Compound & Space group & Case & Theory & Remark & Result \\
\hline
N at the Σ5 (001) twist grain boundary in fcc Ir & - & interstitial, 1.35 solute atoms per nm² & r2SCAN + Landauer transport & this method missed its lab check on pure metals' clean boundaries; may not be converged & ΔγGB (specific resistance change from the clean GB) -0.008 fΩ m²; specific resistance (resistance × area) 0.596 fΩ m²; 1 − T̄ (T̄ = mean electron transmission probability) 54.7 %; ballistic Landauer conductance per unit area 0.9182 ×10¹⁵ S/m² \\
reaction SiH2I2* → SiHI2* + H* on Si-terminated NbSi2(10-12) precovered with 7.8 CH3O per nm² & - & A = 1.53 nm² & harmonic transition-state theory on RPBE//rev-vdW-DF2 & the barrier may be too high, as the path starts above the reactants' lowest state; the surface itself rearranges; the layer rearranges into a higher form than its reference, and a lower one may exist; the barrier may be too low, as DFT didn't follow the whole path & log10 of the reactive sticking coefficient at 300 °C, neglecting site blocking by the layer -23.7 \\
one Ne atom on free-standing graphene with a divacancy whose 4 rim atoms each carry one H & - & - & HSE06-D3(BJ) on r2SCAN+rVV10 geometries & r2SCAN+rVV10 missed its lab check on the few such cases measured & physisorption energy E_phys (negative if exothermic) -0.037 eV \\
Mg3CdTe4 & P-43m & Rh on Cd's site, an ordered alloy & DD-RSH-CAM & spin-orbit coupling matters here, and is left out; less sure for a partly filled d or f shell & ε(0/+) − Ev 0.20 eV; Ec − ε(0/+) 3.15 eV; ε(−/0) − Ev 2.00 eV; Ec − ε(−/0) 1.35 eV \\